Calculated properties

Compound & Space group & Functional & Remark & Result \\
\hline
hexagonal GaRh6Sn4Zn & P6/mmm, #191 & optB86b-vdW & - & density of states within about 0.4 eV of the Fermi level 0.648 states/eV per atom \\
rhombohedral AlFe2Ga3O8 & R-3m, #166 & v2-sregTM & not the ground state & density of states within about 0.4 eV of the Fermi level 0.389 states/eV per atom; spin polarisation near the Fermi level -99.36 %; largest spin moment on one atom 3.519 μB \\